Relaxed structures from a DFT study of Hf(MeCp)2Me(OMe) adsorbed on Si(100)-(2×1), with one OH and one H on each dimer, and every OH on the same side of the row

They can include metastable forms and reference structures, such as a clean host or a free molecule. Learned potentials proposed many of the starting structures, and made any amorphous part.

A slab (C14H68HfO9Si112), relaxed in r2SCAN+rVV10 with the first 64 atoms held:
204
Lattice="15.3747 0 0 0 15.3747 0 0 0 35" pbc="T T F"
H 1.139 0 5.006
H 2.704 0 5.006
H 4.983 0 5.006
H 6.548 0 5.006
H 8.827 0 5.006
H 10.392 0 5.006
H 12.671 0 5.006
H 14.235 0 5.006
H 1.137 3.844 5
H 2.707 3.844 5
H 4.98 3.844 5
H 6.551 3.844 5
H 8.824 3.844 5
H 10.395 3.844 5
H 12.668 3.844 5
H 14.238 3.844 5
H 1.139 7.687 5.006
H 2.704 7.687 5.006
H 4.983 7.687 5.006
H 6.548 7.687 5.006
H 8.827 7.687 5.006
H 10.392 7.687 5.006
H 12.671 7.687 5.006
H 14.235 7.687 5.006
H 1.137 11.531 5
H 2.707 11.531 5
H 4.98 11.531 5
H 6.551 11.531 5
H 8.824 11.531 5
H 10.395 11.531 5
H 12.668 11.531 5
H 14.238 11.531 5
Si 0 0 5.928
Si 3.844 0 5.928
Si 7.687 0 5.928
Si 11.531 0 5.928
Si 0 3.844 5.928
Si 3.844 3.844 5.928
Si 7.687 3.844 5.928
Si 11.531 3.844 5.928
Si 0 7.687 5.928
Si 3.844 7.687 5.928
Si 7.687 7.687 5.928
Si 11.531 7.687 5.928
Si 0 11.531 5.928
Si 3.844 11.531 5.928
Si 7.687 11.531 5.928
Si 11.531 11.531 5.928
Si 0 1.922 7.287
Si 3.844 1.922 7.287
Si 7.687 1.922 7.287
Si 11.531 1.922 7.287
Si 0 5.766 7.287
Si 3.844 5.766 7.287
Si 7.687 5.766 7.287
Si 11.531 5.766 7.287
Si 0 9.609 7.287
Si 3.844 9.609 7.287
Si 7.687 9.609 7.287
Si 11.531 9.609 7.287
Si 0 13.453 7.287
Si 3.844 13.453 7.287
Si 7.687 13.453 7.287
Si 11.531 13.453 7.287
Si 1.923 1.954 8.645
Si 5.765 1.954 8.648
Si 9.609 1.953 8.645
Si 13.452 1.954 8.641
Si 1.923 5.734 8.644
Si 5.765 5.732 8.648
Si 9.609 5.734 8.645
Si 13.452 5.736 8.642
Si 1.923 9.641 8.644
Si 5.765 9.643 8.646
Si 9.609 9.642 8.645
Si 13.452 9.639 8.643
Si 1.924 13.424 8.643
Si 5.765 13.43 8.649
Si 9.609 13.423 8.643
Si 13.451 13.418 8.638
Si 1.929 0.001 9.924
Si 5.765 0.007 9.938
Si 9.608 0 9.923
Si 1.921 7.688 9.924
Si 5.764 7.688 9.923
Si 9.608 7.688 9.923
Si 13.45 7.687 9.922
Si 13.447 15.371 9.909
Si 1.927 3.844 10.082
Si 5.764 3.841 10.09
Si 9.607 3.843 10.082
Si 13.452 3.846 10.077
Si 1.924 11.532 10.078
Si 5.768 11.535 10.08
Si 9.609 11.532 10.08
Si 13.449 11.529 10.076
Si 3.843 7.674 11.246
Si 7.686 7.673 11.243
Si 11.528 7.672 11.245
Si 15.372 7.673 11.241
Si 11.533 15.354 11.236
Si 15.368 15.353 11.219
Si 3.841 15.37 11.264
Si 7.693 15.368 11.252
Si 0.001 3.839 11.47
Si 3.841 3.83 11.494
Si 7.689 3.831 11.487
Si 11.532 3.837 11.476
Si 3.846 11.533 11.477
Si 7.689 11.533 11.48
Si 11.531 11.527 11.479
Si 15.372 11.524 11.467
Si 7.693 1.813 12.743
Si 11.529 1.809 12.709
Si 15.364 1.805 12.69
Si 3.845 5.856 12.738
Si 7.69 5.854 12.732
Si 11.53 5.853 12.734
Si 15.372 5.854 12.73
Si 3.84 9.509 12.719
Si 7.682 9.506 12.718
Si 11.523 9.503 12.722
Si 15.365 9.506 12.716
Si 3.846 13.543 12.742
Si 7.688 13.549 12.738
Si 11.529 13.543 12.734
Si 15.369 13.542 12.711
Si 3.837 1.816 12.763
Si 1.878 1.198 13.948
Si 13.45 1.208 13.93
Si 1.917 6.49 13.935
Si 5.771 6.481 13.942
Si 9.609 6.474 13.946
Si 13.453 6.474 13.943
Si 1.911 8.91 13.939
Si 5.757 8.903 13.944
Si 9.597 8.896 13.947
Si 13.442 8.897 13.945
Si 1.908 14.145 13.932
Si 13.457 14.161 13.935
Si 5.778 1.215 13.982
Si 9.622 1.216 13.965
Si 5.767 14.163 13.954
Si 9.611 14.165 13.95
H 1.902 5.998 15.348
H 5.781 5.975 15.35
H 9.607 5.959 15.349
H 13.457 5.959 15.347
H 1.869 13.59 15.318
H 5.782 13.623 15.349
H 9.616 13.638 15.349
H 13.469 13.648 15.34
O 1.673 1.839 15.465
O 5.907 1.85 15.492
O 9.633 1.863 15.494
O 13.378 1.858 15.466
H 3.753 3.953 15.505
O 1.818 9.55 15.476
O 5.666 9.544 15.481
O 9.494 9.544 15.48
O 13.352 9.543 15.48
H 14.226 1.938 15.914
H 10.504 1.957 15.891
H 6.506 9.646 15.938
H 14.19 9.626 15.946
H 2.66 9.675 15.925
H 2.465 1.925 16.032
H 5.108 2.016 16.04
H 10.326 9.62 15.957
C 3.664 3.921 16.596
H 2.673 4.295 16.866
H 4.425 4.583 17.015
H 2.56 15.048 16.952
H 0.391 0.336 17.14
O 3.846 2.593 17.052
H 4.285 14.702 17.099
H 6.644 3.358 17.289
H 6.547 0.634 17.666
H 1.029 2.962 17.703
C 3.383 14.958 17.666
C 0.318 0.164 18.215
H 3.152 14.095 18.3
C 6.668 3.478 18.372
H 0.634 14.515 18.415
H 14.641 0.251 18.5
C 6.147 0.951 18.619
C 1.346 2.505 18.629
H 6.148 4.398 18.646
Hf 3.681 1.519 18.743
H 7.716 3.601 18.658
C 1.135 1.153 18.977
C 6.092 2.29 19.067
C 5.576 0.116 19.613
H 5.475 14.419 19.553
C 2.055 3.143 19.677
H 2.361 4.179 19.703
C 1.738 0.954 20.25
C 5.436 2.284 20.324
C 5.143 0.936 20.673
C 2.274 2.184 20.692
H 1.756 0.019 20.792
H 5.242 3.156 20.932
H 4.664 0.605 21.581
H 2.783 2.356 21.627

A slab (C14H68HfO9Si112), relaxed in r2SCAN+rVV10 with the first 64 atoms held:
204
Lattice="15.3747 0 0 0 15.3747 0 0 0 35" pbc="T T F"
H 1.139 0 5.006
H 2.704 0 5.006
H 4.983 0 5.006
H 6.548 0 5.006
H 8.827 0 5.006
H 10.392 0 5.006
H 12.671 0 5.006
H 14.235 0 5.006
H 1.137 3.844 5
H 2.707 3.844 5
H 4.98 3.844 5
H 6.551 3.844 5
H 8.824 3.844 5
H 10.395 3.844 5
H 12.668 3.844 5
H 14.238 3.844 5
H 1.139 7.687 5.006
H 2.704 7.687 5.006
H 4.983 7.687 5.006
H 6.548 7.687 5.006
H 8.827 7.687 5.006
H 10.392 7.687 5.006
H 12.671 7.687 5.006
H 14.235 7.687 5.006
H 1.137 11.531 5
H 2.707 11.531 5
H 4.98 11.531 5
H 6.551 11.531 5
H 8.824 11.531 5
H 10.395 11.531 5
H 12.668 11.531 5
H 14.238 11.531 5
Si 0 0 5.928
Si 3.844 0 5.928
Si 7.687 0 5.928
Si 11.531 0 5.928
Si 0 3.844 5.928
Si 3.844 3.844 5.928
Si 7.687 3.844 5.928
Si 11.531 3.844 5.928
Si 0 7.687 5.928
Si 3.844 7.687 5.928
Si 7.687 7.687 5.928
Si 11.531 7.687 5.928
Si 0 11.531 5.928
Si 3.844 11.531 5.928
Si 7.687 11.531 5.928
Si 11.531 11.531 5.928
Si 0 1.922 7.287
Si 3.844 1.922 7.287
Si 7.687 1.922 7.287
Si 11.531 1.922 7.287
Si 0 5.766 7.287
Si 3.844 5.766 7.287
Si 7.687 5.766 7.287
Si 11.531 5.766 7.287
Si 0 9.609 7.287
Si 3.844 9.609 7.287
Si 7.687 9.609 7.287
Si 11.531 9.609 7.287
Si 0 13.453 7.287
Si 3.844 13.453 7.287
Si 7.687 13.453 7.287
Si 11.531 13.453 7.287
Si 1.922 1.954 8.642
Si 5.767 1.955 8.646
Si 9.608 1.955 8.649
Si 13.453 1.955 8.645
Si 1.921 5.735 8.642
Si 5.767 5.733 8.646
Si 9.608 5.731 8.648
Si 13.453 5.733 8.645
Si 1.921 9.64 8.642
Si 5.766 9.639 8.644
Si 9.609 9.641 8.645
Si 13.454 9.641 8.643
Si 1.92 13.418 8.637
Si 5.768 13.424 8.643
Si 9.608 13.431 8.648
Si 13.454 13.424 8.642
Si 5.774 0.001 9.924
Si 9.607 0.008 9.938
Si 13.454 0.001 9.921
Si 1.918 7.688 9.922
Si 5.765 7.686 9.924
Si 9.607 7.687 9.924
Si 13.452 7.688 9.922
Si 1.917 15.37 9.911
Si 1.922 3.846 10.078
Si 5.774 3.844 10.086
Si 9.606 3.842 10.094
Si 13.451 3.843 10.085
Si 1.919 11.53 10.074
Si 5.765 11.532 10.074
Si 9.613 11.535 10.076
Si 13.457 11.532 10.076
Si 3.84 7.673 11.24
Si 7.686 7.672 11.249
Si 11.53 7.674 11.241
Si 15.372 7.672 11.245
Si 3.84 15.349 11.22
Si 0.003 15.357 11.238
Si 11.539 15.367 11.247
Si 7.684 -0.001 11.267
Si 0.002 3.837 11.479
Si 3.846 3.839 11.472
Si 7.686 3.83 11.505
Si 11.531 3.832 11.489
Si 0.001 11.528 11.478
Si 3.84 11.527 11.466
Si 7.688 11.532 11.467
Si 11.538 11.532 11.471
Si 0 1.81 12.716
Si 3.837 1.802 12.686
Si 11.538 1.809 12.74
Si -0.001 5.854 12.735
Si 3.841 5.856 12.73
Si 11.534 5.857 12.732
Si 3.831 9.508 12.711
Si 7.682 9.514 12.712
Si 11.53 9.51 12.712
Si 15.368 9.504 12.722
Si 0 13.544 12.733
Si 3.841 13.539 12.719
Si 7.689 13.537 12.733
Si 11.538 13.544 12.728
Si 7.68 1.814 12.777
Si 7.687 5.859 12.751
Si 1.926 1.21 13.931
Si 1.922 6.476 13.944
Si 5.755 6.506 13.937
Si 9.619 6.503 13.94
Si 13.453 6.477 13.947
Si 1.912 8.899 13.945
Si 5.753 8.923 13.933
Si 9.603 8.92 13.936
Si 13.441 8.9 13.946
Si 5.761 14.14 13.936
Si 9.614 14.139 13.942
Si 1.926 14.162 13.937
Si 13.456 14.163 13.948
Si 5.718 1.184 13.955
Si 9.629 1.185 13.973
Si 13.463 1.213 13.965
H 1.928 5.961 15.348
H 1.934 13.648 15.341
H 5.739 13.616 15.335
H 9.626 13.597 15.334
H 13.457 13.633 15.346
H 5.723 6.037 15.357
H 9.643 6.025 15.357
H 13.449 5.962 15.351
O 5.485 1.782 15.484
O 9.765 1.789 15.499
O 1.874 1.866 15.464
O 13.455 1.861 15.494
O 1.823 9.547 15.479
O 13.334 9.549 15.477
O 5.661 9.565 15.47
O 9.509 9.562 15.472
H 6.726 3.974 15.614
H 8.501 4.013 15.639
H 2.73 1.944 15.898
H 14.319 1.947 15.909
H 2.661 9.637 15.943
H 6.502 9.695 15.918
H 10.349 9.671 15.929
H 8.954 1.929 16.027
H 14.165 9.627 15.958
H 6.271 1.932 16.052
C 7.606 3.919 16.259
H 10.532 3.722 16.864
O 7.618 2.684 16.956
H 7.575 4.766 16.95
H 4.856 3.693 17.139
H 7.011 14.926 17.2
H 8.777 15.063 17.191
H 4.821 1.023 17.728
H 10.741 1.183 17.796
C 7.889 15.114 17.829
C 10.435 4.09 17.886
H 9.751 4.939 17.898
C 4.907 3.925 18.203
H 11.417 4.462 18.192
H 5.544 4.801 18.335
H 3.901 4.206 18.528
H 7.957 14.278 18.531
C 5.232 1.393 18.655
C 10.279 1.628 18.664
Hf 7.74 1.782 18.744
C 10.006 3.004 18.815
C 5.39 2.755 18.996
C 5.737 0.599 19.714
H 5.755 14.896 19.741
C 9.842 0.948 19.83
H 9.92 15.261 20.008
C 9.342 3.167 20.059
C 6.039 2.799 20.255
H 9.014 4.109 20.477
C 6.225 1.465 20.71
C 9.279 1.901 20.701
H 6.293 3.698 20.799
H 6.654 1.168 21.653
H 8.875 1.709 21.682

The free adsorbate (C14H20HfO), relaxed in r2SCAN+rVV10:
36
C14H20HfO
Hf -0.452 0.176 0.317
C 0.285 -2.167 0.783
C -0.529 -2.284 -0.372
C -0.079 -2.688 -1.735
C -1.839 -1.927 0.006
C -1.851 -1.639 1.396
C -0.542 -1.803 1.882
H 1.344 -2.377 0.824
H -0.639 -2.156 -2.503
H -0.228 -3.761 -1.887
H 0.981 -2.475 -1.882
H -2.685 -1.86 -0.662
H -2.711 -1.329 1.969
H -0.215 -1.651 2.899
C 1.565 0.614 1.745
C 1.829 1.238 0.503
C 2.914 0.867 -0.456
C 0.902 2.303 0.368
C 0.08 2.332 1.515
C 0.483 1.282 2.368
H 2.102 -0.235 2.141
H 3.815 1.455 -0.264
H 2.617 1.049 -1.489
H 3.184 -0.186 -0.362
H 0.824 2.963 -0.483
H -0.731 3.019 1.698
H 0.043 1.033 3.321
C -2.452 1.202 0.506
H -2.406 2.192 0.039
H -3.228 0.632 -0.015
H -2.796 1.35 1.535
C 0.097 0.987 -2.773
O -0.298 0.355 -1.603
H 0.748 0.333 -3.367
H 0.642 1.92 -2.575
H -0.777 1.235 -3.385
